DFT results

Q: What does ωB97M(2) with measured sublimation enthalpies give for the reaction Ru(PF3)5(g) + 15 H2O(g) → Ru(s) + 15/2 O2(g) + 5 PH3(g) + 15 HF(g) (remark: the same calculation in ωB97M-V missed its lab check)?
A: The reaction enthalpy at 298 K is 46.81 eV.